Within LAK on r2SCAN geometries, an In atom (neighbours O at 2.03, 2.09, 2.10, 2.17 and 2.22 Å; nearest metal In at 3.14 Å; 2.25 Å from the defect) at an O vacancy with one H 2.9 Å away (charge 0; as H on metal; the missing O was bonded to 3 In and 1 Zn; the metals nearest to the vacant site are In at 2.1 Å, In at 2.2 Å, Zn at 2.3 Å, In at 2.3 Å and In at 3.6 Å) in amorphous phase of In-Ga-Zn-O with 4:1:1 cation stoichiometry (remark: not checked against measurements; a learned potential made the glass; it may ionize in a larger cell; the isotropic part lacks core polarization; this form is never the stable one in HSE06) is found to have an isotropic ¹¹⁵In HFCC of 227 MHz, a principal hyperfine parameter Aii of ¹¹⁵In (smallest in magnitude) of 212 MHz, an A_mid(¹¹⁵In) (hyperfine principal value of intermediate magnitude) of 214 MHz and a principal ¹¹⁵In hyperfine coupling constant of greatest magnitude of 255 MHz. Within LAK on r2SCAN geometries, an In atom (neighbours O at 2.02, 2.09, 2.10, 2.11 and 2.48 Å; nearest metal Ga at 3.13 Å; 5.6 Å from the defect) at an O vacancy holding one H (charge 0; as H on metal; the missing O was bonded to 1 In, 2 Ga and 1 Zn; nearest metals Ga at 1.9 Å, Zn at 2.1 Å, Ga at 2.5 Å, In at 2.7 Å and Ga at 3.3 Å) in amorphous phase of In-Ga-Zn-O with 2:3:1 cation stoichiometry (remark: not checked against measurements; a learned potential made the glass; it may ionize in a larger cell; the isotropic part lacks core polarization; this form is never the stable one in HSE06) is found to have an isotropic ¹¹⁵In HFCC of 166 MHz, a principal hyperfine parameter Aii of ¹¹⁵In (smallest in magnitude) of 162 MHz, an A_mid(¹¹⁵In) (hyperfine principal value of intermediate magnitude) of 162 MHz and a principal ¹¹⁵In hyperfine coupling constant of greatest magnitude of 174 MHz.